According to r²SCAN, H trapped at a vacancy of Ru in RuO2 (P42/mnm) (H next to 1 O) (remark: run without spin, though r2SCAN would give the crystal moments; rough, from a coarse k-mesh) has a relaxation volume of 0.5 Å3.

According to DD-r²SCAN, substitutional Si on the Zn site next to a Zn vacancy defect (Si(Zn)–Vac(Zn)) in ZnO (most stable configuration of each charge state) (remark: not checked against measurements) has a relaxation volume in charge state 0 of -3.0 Å3, a rate of change of formation energy with (001) in-plane biaxial tensile strain at charge 0 of -1 meV/%, a rate of change of the formation energy with uniaxial-stress tensile strain along [100], q = 0, lowest value over orientations of -18 meV/% and a strain sensitivity of the defect formation energy under [100] uniaxial tensile stress, signed maximum over orientations (q = 0) of 15 meV/%.

At the DD-r²SCAN level, substitutional Si on the Ga site next to a Zn antisite on the Ga site (Si(Ga)–Zn(Ga)) in monoclinic ZnGaInO4 (P2/m) (no cation disorder, lowest-energy defect geometry at each charge) (remark: not checked against measurements) shows a relaxation volume of the defect with charge +1, electron chemical potential at the VBM of 3.5 Å3 and a relaxation volume in charge state +1 with the Fermi level at the conduction band minimum of 7.2 Å3.

According to r²SCAN, substitutional H on the N site (H(N)) in TiN (remark: not checked against measurements) has a relaxation volume of -0.4 Å3, a slope of the defect formation energy versus biaxial strain in the (001) plane (tensile positive) of 12 meV/% and a ∂E_form/∂ε for [100] uniaxial loading with free lateral relaxation, tensile strain positive of 5 meV/%.

According to r²SCAN, interstitial Na (Na(i)) in sinoite (Si2N2O) (most stable configuration on the diffusion path) (remark: not checked against measurements) has a relaxation volume of the defect with charge +1, electron chemical potential at the VBM of -0.2 Å3 and a relaxation volume in charge state +1 with the Fermi level at the conduction band minimum of 10.5 Å3.

At the HSE06 level, interstitial Pt in wurtzite AlN (P63mc) (in the lowest form on its migration path) (remark: not checked against measurements) shows a relaxation volume in charge state 0 of 19.2 Å3.

At the GGA-PBEsol level, Si on Al's site in B2 NiAl (Pm-3m) (remark: not checked against measurements) shows a relaxation volume of -2.0 Å3, a slope of the defect formation energy versus biaxial strain in the (001) plane (tensile positive) of 15 meV/% and a ∂E_form/∂ε for [100] uniaxial loading with free lateral relaxation, tensile strain positive of 5 meV/%.

At the r²SCAN level, substitutional Ir on the Si site (Ir(Si)) in 3C-SiC (F-43m) (most stable configuration of each charge state) (remark: not checked against measurements) shows a relaxation volume of the defect with charge +1, electron chemical potential at the VBM of 5.6 Å3, a relaxation volume in charge state +1 with the Fermi level at the conduction band minimum of 5.1 Å3, a strain derivative of the defect formation energy, dE_f/dε, for biaxial tension in the (001) plane, q = +1, EF at the VBM of -106 meV/% and a first derivative of the defect formation energy with respect to tensile strain, [110] uniaxial stress, q = +1, Fermi level pinned at the top of the valence band of -56 meV/%.